Simulation summary

triclinic CuSeO$_{3}$ (P-1, No. 2), at 2 GPa by CHGNet 0.3.0+D3(BJ) (machine-learned potential) (remark: not the ground state) → lowest zone-center optical phonon frequency (negative if imaginary) 78.06 cm⁻¹
monoclinic PbCd$_{2}$ZnSe$_{4}$ (Pm, No. 6), +2.4% biaxial strain in the (001) plane, other dimensions held by SevenNet-0 (machine-learned potential) → lowest zone-center optical phonon frequency (negative if imaginary) 23.94 cm⁻¹
monoclinic RbCl$_{2}$ (C2/m, No. 12) by HISS → lowest zone-center optical phonon frequency (negative if imaginary) 31.74 cm⁻¹
tetragonal HgInGaTe$_{4}$ (I-4, No. 82) by PET-OMat-S (machine-learned potential) → lowest zone-center optical phonon frequency (negative if imaginary) 38.65 cm⁻¹
hexagonal BiTeF (P6$_{3}$mc, No. 186), +1% biaxial strain in the (0001) plane by PBEsol → lowest zone-center optical phonon frequency (negative if imaginary) 11.56 cm⁻¹, mean electronic dielectric constant ε$_{∞}$ 9.614, zero-frequency electronic refractive index (directional average) 3.101
orthorhombic MgCd$_{2}$S$_{2}$Se (Imm2, No. 44), at 2 GPa by PBEsol → lowest zone-center optical phonon frequency (negative if imaginary) 44.94 cm⁻¹
MnFe2Ni (I4/mmm), +1% biaxial strain in the (001) plane by PBEsol (remark: doubtful) → lowest zone-center optical phonon frequency (negative if imaginary) 194.8 cm⁻¹
monoclinic ordered Sr$_{0.75}$Ca$_{1.25}$As (C2, No. 5), +1.12% shear strain between [010] and [001] by PBEsol → lowest zone-center optical phonon frequency (negative if imaginary) 24.63 cm⁻¹
alpha-V2O5 (Pmmn), +1% biaxial strain in the (001) plane by PBEsol → lowest zone-center optical phonon frequency (negative if imaginary) 62.92 cm⁻¹, mean electronic dielectric constant ε$_{∞}$ 5.670, zero-frequency electronic refractive index (directional average) 2.381 [measured: unstrained V2O5 (Pmmn): electronic permittivity = 4, refractive index = 2.42]
rhombohedral In$_{4}$GaAs$_{3}$Sb$_{2}$ (R3m, No. 160), +1.5% biaxial strain in the (11-20) plane, other dimensions held by r2SCAN → lowest zone-center optical phonon frequency (negative if imaginary) 28.40 cm⁻¹
cubic TiCu$_{3}$S$_{4}$ (P-43m, No. 215) by MACE-MPA-0 (machine-learned potential) → lowest zone-center optical phonon frequency (negative if imaginary) 81.64 cm⁻¹
ZrTiFeAl3 (R3m) by PET-OMat-S (machine-learned potential) → lowest zone-center optical phonon frequency (negative if imaginary) 71.45 cm⁻¹
tetragonal BaYPt$_{2}$ (P4/mmm, No. 123) by PBEsol → lowest zone-center optical phonon frequency (negative if imaginary) 55.94 cm⁻¹, ab-plane electron-phonon resistivity at 300 K 12.30 μΩ cm, ρ$_{ph}$(300 K) along c 21.82 μΩ cm, electron-phonon interaction constant lambda 0.280, electron MFP at 300 K 11.56 nm
rhombohedral LaAuO$_{2}$ (R-3m, No. 166), +1.5% biaxial strain in the (0001) plane by r2SCAN → lowest zone-center optical phonon frequency (negative if imaginary) 80.12 cm⁻¹
Mo2CoB2 (Immm), -0.5% biaxial strain in the (001) plane by PBEsol → lowest zone-center optical phonon frequency (negative if imaginary) 227.2 cm⁻¹
tetragonal BaPb$_{3}$O$_{4}$ (I4mm, No. 107), +1.5% uniaxial strain along [100], other dimensions held by PBEsol → lowest zone-center optical phonon frequency (negative if imaginary) 56.58 cm⁻¹, mean electronic dielectric constant ε$_{∞}$ 6.152, zero-frequency electronic refractive index (directional average) 2.480
monoclinic Nb$_{4}$Ni (C2/m, No. 12) by MACE-MPA-0 (machine-learned potential) → lowest zone-center optical phonon frequency (negative if imaginary) 78.33 cm⁻¹
3R-NbSe$_{2}$ by GFN1-xTB (tight binding) (remark: doubtful: it relaxed to a cell whose proportions differ from the given one's by over 8%) → lowest zone-center optical phonon frequency (negative if imaginary) 93.80 cm⁻¹
orthorhombic B$_{4}$PAsSb$_{2}$ (Pmm2, No. 25), at 4 GPa by r2SCAN → lowest zone-center optical phonon frequency (negative if imaginary) 114.2 cm⁻¹
tetragonal AlN (P4$_{2}$/mnm, No. 136) by PBEsol → lowest zone-center optical phonon frequency (negative if imaginary) 141.2 cm⁻¹, Tr(κ$_{L}$)/3 at 300 K 213.8 W/m·K, lattice thermal conductivity perpendicular to the c axis at 300 K 184.3 W/m·K, lattice thermal conductivity κ$_{L}$ along c at 300 K 272.7 W/m·K, average κ$_{L}$ at 300 K (isotopically pure) 214.0 W/m·K [measured: AlN (P63mc): thermal conductivity = 2.5 W/(cm K) (single crystal, 300 K, grown by sublimation); AlN (phase not stated): thermal conductivity = 181 W/(m K) (ceramic, sintered with 8% YF3, yttrium aluminate second phase); AlN (wurtzite, P63mc): thermal conductivity = 260 W/(m K)]
orthorhombic BaMg$_{2}$P$_{2}$ (Fddd, No. 70) by PBEsol → lowest zone-center optical phonon frequency (negative if imaginary) 38.46 cm⁻¹, Tr(κ$_{L}$)/3 at 300 K 1.577 W/m·K, average κ$_{L}$ at 300 K (isotopically pure) 1.593 W/m·K
monoclinic BaAg$_{2}$TiF$_{8}$ (P2/m, No. 10), +0.75% biaxial strain in the (100) plane by PBEsol → lowest zone-center optical phonon frequency (negative if imaginary) 33.57 cm⁻¹, mean electronic dielectric constant ε$_{∞}$ 2.990, zero-frequency electronic refractive index (directional average) 1.729
trigonal InAl$_{3}$P$_{3}$Sb (P3m1, No. 156) by rVV10 → lowest zone-center optical phonon frequency (negative if imaginary) 46.60 cm⁻¹
tetragonal Li$_{2}$BeSnSe$_{4}$ (I-4, No. 82) by r2SCAN → lowest zone-center optical phonon frequency (negative if imaginary) 77.47 cm⁻¹, mean electronic dielectric constant ε$_{∞}$ 5.523, zero-frequency electronic refractive index (directional average) 2.350, refractive index difference n$_{e}$ − n$_{o}$ 0.106